- In2SeS, isolated sheet: PBE+D3(BJ) (remark: doubtful) ionization potential (IP) 6.31 eV
- SrCaCo2O4 (#123), 2/2 superlattice: BLYP mean density of states in a window of roughly ±0.4 eV centred on EF 0.707 states/eV per atom, electron spin polarization in an energy window around EF -76.73 %, maximum spin magnetic moment on a single atom 1.908 μB
- Sn2SiGeC4 (#156), 1/1 superlattice: PBEsol+D3(BJ) hole eff. mass (directional harmonic avg.) 0.388 m_e
- CdZnS2 (#156): LDA E_f -0.77 eV per atom